At the SevenNet-l3i5 (machine-learned potential) level, the (010) face of LiNa2N3O6 [Imm2, orthorhombic] (15.4 Å thin film) shows an E_surf of 0.19 J/m^2.